First-principles data

formula  symmetry  system  method  remark  result
(001) ZnSn2O5 surface  #63  5.2 Å slab  LAK  -  electron affinity 6.0 eV
(110) NbP surface  #109  4.7 Å slab  LDA  -  work function 4.9 eV
(100) ordered Mg0.2Zn0.8O surface  #12  17.4 Å slab  rigid-ion Morse (force field)  -  surface energy 2.7 J/m2
TiTaCN  R3m  neutral N vacancy, 28-atom cell  r2SCAN  -  mean outward shift of the defect site's first shell of neighbours 0.048 Å; largest shift of a host atom 0.086 Å
rock-salt YSe  -  Te-for-Se substitution (Te_Se), 1 of 16 replaced  PBEsol  -  density of states within about 0.4 eV of the Fermi level 0.513 states/eV per atom
WMo3C4  Pmm2  neutral Mo vacancy (site 2 of 2), 32-atom cell  PW91  -  density of states within about 0.4 eV of the Fermi level 0.326 states/eV per atom
hexagonal Laves phase TaCr2  -  neutral vacancy on the Cr sublattice (V_Cr) (site 1 of 2), 36-atom supercell  PBEsol  -  mean outward shift of the defect site's first shell of neighbours -0.077 Å; largest shift of a host atom 0.101 Å
TaWMo  #156  neutral Mo-on-Ta antisite (Mo_Ta), 27 atoms per supercell, pure elements as reference  PBEsol  doubtful: it includes the strain energy of another functional's geometry  defect formation energy 0.2 eV
LaAgHf2O6  #31  Cl-for-O substitution (Cl_O) (site 3 of 4), 1 of 24 replaced  MACE-MPA-0 (machine-learned potential)  -  substitution energy 2.8 eV
SrPbS2O8  #26  -  PBE  -  density 4.933 g/cm³; mean distance to the nearest neighbour 1.669 Å; lattice constant a 5.497 Å; lattice constant b 7.017 Å; lattice constant c 8.499 Å; mean distance from Sr to its 10 nearest neighbours 2.791 Å
delta′-Ti2N  #141  C-for-N substitution (C_N), 1 of 10 replaced  PBE  doubtful: the differences between the cells may be largely numerical noise or rounding  density of states within about 0.4 eV of the Fermi level 0.504 states/eV per atom
(11-20) NiTeSe surface  #156  5.5 Å slab  LDA  -  work function 5.1 eV
(10-10) AuCuIn2 surface  #164  3.6 Å slab  PBEsol  -  surface energy 0.8 J/m2
NiPb3P4  I-42m  (100) surface, 8.9 Å film  MACE-MPA-0 (machine-learned potential)  -  surface energy 0.1 J/m2
TlI  -  (110) film, about 15 Å thick, with K for the outermost Tl  HSE06@PBE  -  calculated smallest direct gap 2.792 eV
ordered GeS0.5Se0.5  #26  2D sheet, 1-layer slab  rev-vdW-DF2  -  electron affinity 3.5 eV